Calculated properties

At the HSE06 on r2SCAN geometries level, a Zn atom (bonded to 4 O at 1.94 to 2.06 Å) in a-InGaZnO (In:Ga:Zn = 1:3:2) (defect-free, quenched sample 1) (remark: such values missed their lab check; a learned potential made the glass) shows a QCC C_Q for Zn-67 of 19.5 MHz.
According to HSE06 on r2SCAN geometries, an In atom (bonded to 6 O at 2.09 to 2.31 Å) in InGaZnO<sub>4</sub> quenched into the amorphous state at 3 K ps⁻¹ (defect-free, quenched sample 2) (remark: such values missed their lab check, which had only other elements; a learned potential made the glass) has a nuclear quadrupole interaction constant C_Q(¹¹⁵In) of -194 MHz.
According to ωB97M(2)//PBE0-D3(BJ), the gas-phase reaction Hf(NiPr2)(OMe)3 → Hf(NHiPr)(OMe)3 + propene (remark: not checked against measurements) has a ΔH‡_298K for a single step of 282.9 kJ mol⁻¹.
According to r2SCAN molecular dynamics, the recoil ejection of Si from the surface of clean (100) surface of Si<sub>0.5</sub>Ge<sub>0.5</sub> with a p(2×2) arrangement of buckled dimers (kick along the outward normal to the Si atom, which has 3 Si-Ge bonds to the surface and lies 0.88 Å below the highest atom, 1.22 nm² cell at 0 K, one trajectory after a recoil of 6.391 eV) has a normal kinetic energy of the Si atom at 8.21 fs of 5.72 eV, a normal kinetic energy of the Si atom at 17.22 fs of 4.58 eV, a normal kinetic energy of the Si atom at 25.4 fs of 4.00 eV, a normal kinetic energy of the Si atom at 36.09 fs of 2.99 eV, a normal kinetic energy of the Si atom at 49.08 fs of 1.84 eV and a normal kinetic energy of the Si atom at 66.27 fs of 1.00 eV.